rock salt MgO, H_i migration, path: the lowest for long-range travel, charge -1 by DFT (r2SCAN) (remark: not checked against measurements) => migration barrier at a hydrostatic volumetric strain of -1.5% 0.976 eV, migration barrier at a hydrostatic volumetric strain of +1.5% 0.872 eV, activation energy for migration in the most favorable orientation, (001) biaxial strain of -2% 0.792 eV, activation energy for migration in the most favorable orientation, (001) biaxial strain of +2% 0.560 eV, E_m under [110] uniaxial stress at -1% strain (most favourable orientation) 0.904 eV, E_m under [110] uniaxial stress at +1% strain (most favourable orientation) 0.772 eV
w-AlN, Ta_i migration, path: the lowest for long-range travel within one plane, charge +2 by DFT (r2SCAN) (remark: the supercell may bias an open shell's anisotropy; not checked against measurements) => migration barrier at a hydrostatic volumetric strain of -1.5% 1.564 eV, migration barrier at a hydrostatic volumetric strain of +1.5% 1.587 eV, migration barrier E_m (ε_biaxial = -2%, (001) plane) 1.598 eV, migration barrier E_m (ε_biaxial = +2%, (001) plane) 1.488 eV, E_m under [100] uniaxial stress at -1% strain (most favourable orientation) 1.543 eV, E_m under [100] uniaxial stress at +1% strain (most favourable orientation) 1.516 eV
zinc blende SiGe (No. 216), Ga_i migration, an ordered alloy, path: the lowest for long-range travel, charge +1 by DFT (r2SCAN) (remark: not checked against measurements) => migration barrier at a hydrostatic volumetric strain of -1.5% 1.437 eV, migration barrier at a hydrostatic volumetric strain of +1.5% 1.377 eV, activation energy for migration in the most favorable orientation, (001) biaxial strain of -2% 1.440 eV, activation energy for migration in the most favorable orientation, (001) biaxial strain of +2% 1.336 eV, E_m under [110] uniaxial stress at -1% strain (most favourable orientation) 1.370 eV, E_m under [110] uniaxial stress at +1% strain (most favourable orientation) 1.343 eV
cubic diamond (C), Mn_i migration, path: the lowest for long-range travel, charge +1 by DFT (r2SCAN) (remark: a rival form or path lies close; a doubtful electronic state; this method missed its lab check) => migration barrier at a hydrostatic volumetric strain of -1.5% 2.181 eV, migration barrier at a hydrostatic volumetric strain of +1.5% 2.051 eV, activation energy for migration in the most favorable orientation, (001) biaxial strain of -2% 2.221 eV, activation energy for migration in the most favorable orientation, (001) biaxial strain of +2% 1.837 eV
wurtzite GaN (No. 186), W_i migration, path: the lowest for long-range travel within one plane, charge +3 by DFT (r2SCAN) (remark: a rival form or path lies close; the supercell may bias an open shell's anisotropy; not checked against measurements) => migration barrier at a hydrostatic volumetric strain of -1.5% 1.288 eV, migration barrier at a hydrostatic volumetric strain of +1.5% 1.223 eV, migration barrier E_m (ε_biaxial = +2%, (001) plane) 1.078 eV, E_m under [100] uniaxial stress at -1% strain (most favourable orientation) 1.209 eV, E_m under [100] uniaxial stress at +1% strain (most favourable orientation) 1.189 eV
monoclinic HfO2, Ca_i migration, path: the lowest for long-range travel within one plane, charge +2 by DFT (r2SCAN) (remark: a rival form or path lies close; not checked against measurements) => migration barrier at a hydrostatic volumetric strain of -1.5% 2.484 eV, migration barrier at a hydrostatic volumetric strain of +1.5% 2.159 eV, migration barrier E_m (ε_biaxial = +2%, (001) plane) 2.188 eV, migration energy at -1% strain under uniaxial stress along [100] 2.406 eV, migration energy at +1% strain under uniaxial stress along [100] 2.264 eV
zinc-blende AlAs (F-43m), Si migration by the vacancy mechanism, path: the lowest for long-range travel, on Al's site, paired with a vacancy of Al, charge -2 by DFT (r2SCAN) (remark: not checked against measurements) => migration barrier at a hydrostatic volumetric strain of -1.5% 2.337 eV, migration barrier at a hydrostatic volumetric strain of +1.5% 2.362 eV, activation energy for migration in the most favorable orientation, (001) biaxial strain of -2% 2.136 eV, activation energy for migration in the most favorable orientation, (001) biaxial strain of +2% 2.245 eV, E_m under [110] uniaxial stress at -1% strain (most favourable orientation) 2.297 eV, E_m under [110] uniaxial stress at +1% strain (most favourable orientation) 2.335 eV
MnP-type NiSi (Pnma), H migration by the interstitial mechanism, path: the lowest for long-range travel along one line by DFT-PBEsol (remark: not checked against measurements) => migration barrier at a hydrostatic volumetric strain of -1.5% 0.375 eV, migration barrier at a hydrostatic volumetric strain of +1.5% 0.320 eV, migration barrier E_m (ε_biaxial = -2%, (001) plane) 0.312 eV, migration barrier E_m (ε_biaxial = +2%, (001) plane) 0.363 eV, migration energy at -1% strain under uniaxial stress along [100] 0.325 eV, migration energy at +1% strain under uniaxial stress along [100] 0.367 eV